* K2Mo2RuAs3 (space group Amm2): GGA-PBE density 4.97 g/cm^3, E_hull (compound itself excluded from the hull) -51 meV per atom, cohesive energy 4.16 eV/atom, N(E_F) 0.47 per eV per atom
* Li2GaBO4 (space group C2221): r²SCAN volume per atom 9.1 A^3/atom
* TlBa2TaO6 (space group I4/m): r²SCAN calculated E_g 2.76 eV
* LuScAs2 (space group R-3m): r²SCAN net magnetization 0.00 μB per atom
* AlNbCl8 (space group Cmcm): r2SCAN+rVV10 net magnetization 0.00 μB per atom
* Mn2Th4As3N4 (space group I4/mmm), transition: Néel: PBE linear response Weiss constant θ from linear-response J_ij -481 K, linear-response magnon bandwidth W 138 meV
* CoCl2 (space group P-3m1): r2SCAN+rVV10 density 3.52 g/cm^3, E_hull (compound itself excluded from the hull) -230 meV per atom, cohesive energy 3.61 eV/atom [measured: CoCl2 (R-3m): density = 3.35 g/cm³ (298 K), cohesive energy = 3.42 eV per atom (heats of formation)]
* Cs2Sm4O7 (space group R32): r²SCAN density 4.56 g/cm^3, E_hull (compound itself excluded from the hull) 267 meV per atom